Computed values

Calculations on a Zn atom (neighbours O at 1.88, 1.92 and 1.93 Å; nearest metal Zn at 2.80 Å; 2.32 Å from the defect) at an O vacancy with one H 4.2 Å away (charge 0; as H on metal; the missing O was bonded to 2 In and 1 Ga; the metals nearest to the vacant site are Ga at 1.9 Å, Zn at 1.9 Å, Zn at 2.3 Å, In at 3.1 Å and Ga at 3.8 Å) in a-In–Ga–Zn–O with cation ratio In:Ga:Zn = 1:3:2 with HSE06 on r2SCAN geometries (remark: not checked against measurements; a learned potential made the glass; the isotropic part lacks core polarization; this form is never the stable one in HSE06) yield a Fermi contact term a_iso for ⁶⁷Zn of 15.1 MHz, a ⁶⁷Zn hyperfine principal value (smallest in magnitude) of 12.4 MHz, an intermediate-magnitude principal value of the ⁶⁷Zn hyperfine tensor of 13.8 MHz and a largest-magnitude principal value of the ⁶⁷Zn hyperfine tensor of 19.0 MHz.
Calculations on a Zn atom (neighbours O at 1.96, 2.00 and 2.09 Å; nearest metal Zn at 2.75 Å; 2.11 Å from the defect) with the most spin in its sphere at an O vacancy holding one H (charge 0; as H on metal; the missing O was bonded to 4 Zn; nearest metals Zn at 2.0 Å, Zn at 2.0 Å, Zn at 2.1 Å, Zn at 2.3 Å and Zn at 3.5 Å) in Ga-Zn-O in the amorphous phase (Ga:Zn at. ratio 1:5) with LAK on r2SCAN geometries (remark: not checked against measurements; a learned potential made the glass; it may ionize in a larger cell; the isotropic part lacks core polarization; this form is never the stable one in HSE06) yield a Fermi contact term a_iso for ⁶⁷Zn of 335 MHz, a ⁶⁷Zn hyperfine principal value (smallest in magnitude) of 322 MHz, an intermediate-magnitude principal value of the ⁶⁷Zn hyperfine tensor of 326 MHz and a largest-magnitude principal value of the ⁶⁷Zn hyperfine tensor of 356 MHz.
Calculations on a Zn atom (neighbours O at 1.85, 1.87 and 2.10 Å; nearest metal Zn at 2.64 Å; 2.03 Å from the defect) at an O vacancy with one H 3.5 Å away (charge 0; as H on metal; the missing O was bonded to 1 Ga and 3 Zn; the metals nearest to the vacant site are Zn at 1.6 Å, Zn at 2.0 Å, Zn at 2.0 Å, Zn at 2.2 Å and Zn at 3.2 Å) in a-In–Ga–Zn–O with cation ratio In:Ga:Zn = 2:1:3 with r2SCAN (remark: not checked against measurements; a learned potential made the glass; the isotropic part lacks core polarization; this form is never the stable one in HSE06) yield a Fermi contact term a_iso for ⁶⁷Zn of 38.0 MHz, a ⁶⁷Zn hyperfine principal value (smallest in magnitude) of 29.6 MHz, an intermediate-magnitude principal value of the ⁶⁷Zn hyperfine tensor of 34.9 MHz and a largest-magnitude principal value of the ⁶⁷Zn hyperfine tensor of 49.4 MHz.
With r2SCAN, we obtain for a Zn atom (neighbours O at 1.97, 1.98, 2.01 and 2.02 Å; nearest metal Zn at 2.89 Å; 5.1 Å from the defect) at an O vacancy with one H 2.2 Å away (charge 0; as H on metal; the missing O was bonded to 2 Ga and 1 Zn; the metals nearest to the vacant site are Ga at 1.9 Å, Zn at 2.5 Å, Ga at 2.7 Å, Zn at 3.1 Å and Zn at 3.2 Å) in a-In–Ga–Zn–O with cation ratio In:Ga:Zn = 1:1:2 (remark: not checked against measurements; a learned potential made the glass; the isotropic part lacks core polarization; this form is never the stable one in HSE06) a Fermi contact term a_iso for ⁶⁷Zn of 20.3 MHz, a ⁶⁷Zn hyperfine principal value (smallest in magnitude) of 19.2 MHz, an intermediate-magnitude principal value of the ⁶⁷Zn hyperfine tensor of 19.5 MHz and a largest-magnitude principal value of the ⁶⁷Zn hyperfine tensor of 22.1 MHz.
Calculations on a Zn atom (neighbours O at 1.93, 1.93 and 2.00 Å; H at 1.75 Å; nearest metal Ga at 2.85 Å; 1.75 Å from the defect) at an O vacancy holding one H (charge 0; as H on metal; the missing O was bonded to 3 In; nearest metals In at 1.8 Å, In at 2.0 Å, In at 2.2 Å, Zn at 3.1 Å and Zn at 3.3 Å) in low-density amorphous structure of InGaZnO₄ at 4.75 grams per cubic centimetre with HSE06 on r2SCAN geometries (remark: not checked against measurements; a learned potential made the glass; it may ionize in a larger cell; the isotropic part lacks core polarization; this form is never the stable one in HSE06) yield a Fermi contact term a_iso for ⁶⁷Zn of 59.5 MHz, a ⁶⁷Zn hyperfine principal value (smallest in magnitude) of 55.2 MHz, an intermediate-magnitude principal value of the ⁶⁷Zn hyperfine tensor of 55.3 MHz and a largest-magnitude principal value of the ⁶⁷Zn hyperfine tensor of 67.9 MHz.
Calculations on a Zn atom (neighbours O at 1.88, 1.90 and 1.96 Å; nearest metal Zn at 2.58 Å; 2.14 Å from the defect) with the most spin in its sphere at an O vacancy holding one H (charge 0; as H on metal; the missing O was bonded to 1 In and 3 Zn; nearest metals Zn at 1.6 Å, In at 2.1 Å, Zn at 2.1 Å, Zn at 2.1 Å and Zn at 3.1 Å) in amorphous In-Zn oxide (In:Zn = 1:3) with r2SCAN (remark: not checked against measurements; a learned potential made the glass; it may ionize in a larger cell; the isotropic part lacks core polarization; this form is never the stable one in HSE06) yield a Fermi contact term a_iso for ⁶⁷Zn of 140 MHz, a ⁶⁷Zn hyperfine principal value (smallest in magnitude) of 129 MHz, an intermediate-magnitude principal value of the ⁶⁷Zn hyperfine tensor of 132 MHz and a largest-magnitude principal value of the ⁶⁷Zn hyperfine tensor of 159 MHz.
Calculations on a Zn atom (neighbours O at 1.83, 1.96 and 2.04 Å; nearest metal Ga at 2.67 Å; 1.85 Å from the defect) at an O vacancy (charge +1; the missing O was bonded to 2 In, 1 Ga and 1 Zn; nearest metals Zn at 1.9 Å, Ga at 2.0 Å, In at 2.5 Å, In at 2.7 Å and Ga at 3.2 Å) in a-In–Ga–Zn–O with cation ratio In:Ga:Zn = 4:1:1 with LAK on r2SCAN geometries (remark: not checked against measurements; a learned potential made the glass; the structure isn't a minimum in HSE06; the isotropic part lacks core polarization; this form is never the stable one in HSE06) yield a Fermi contact term a_iso for ⁶⁷Zn of 98.0 MHz, a ⁶⁷Zn hyperfine principal value (smallest in magnitude) of 84.0 MHz, an intermediate-magnitude principal value of the ⁶⁷Zn hyperfine tensor of 92.0 MHz and a largest-magnitude principal value of the ⁶⁷Zn hyperfine tensor of 119 MHz.
With HSE06 on r2SCAN geometries, we obtain for a Zn atom (neighbours O at 1.94, 1.98, 2.05, 2.22 and 2.27 Å; nearest metal Ga at 3.12 Å; 3.34 Å from the defect) at an O vacancy with one H 3.6 Å away (charge 0; as H on metal; the missing O was bonded to 2 Ga and 1 Zn; the metals nearest to the vacant site are Ga at 1.6 Å, Ga at 1.8 Å, Zn at 2.1 Å, Ga at 3.2 Å and Ga at 3.3 Å) in Ga-Zn-O in the amorphous phase (Ga:Zn at. ratio 2:1) (remark: not checked against measurements; a learned potential made the glass; the isotropic part lacks core polarization; this form is never the stable one in HSE06) a Fermi contact term a_iso for ⁶⁷Zn of 11.6 MHz, a ⁶⁷Zn hyperfine principal value (smallest in magnitude) of 10.5 MHz, an intermediate-magnitude principal value of the ⁶⁷Zn hyperfine tensor of 10.9 MHz and a largest-magnitude principal value of the ⁶⁷Zn hyperfine tensor of 13.4 MHz.